With transition-state theory on rev-vdW-DF2//r2SCAN+rVV10, we obtain for the reaction O-H* + SiH2Cl2 → O-SiH2Cl* + HCl on amorphous Al2O3 with 7.2 OH/nm² (1.11 nm² cell, gas at 10 Pa) (remark: not checked against measurements; one patch of a glass that a learned potential made; other bonds change too; the slab has a lower form) a Arrhenius activation energy of desorption of the gaseous product (250 °C) of 0.35 eV and a log10 of the rate constant of desorption of the gaseous product in s⁻¹ (250 °C) of 11.7.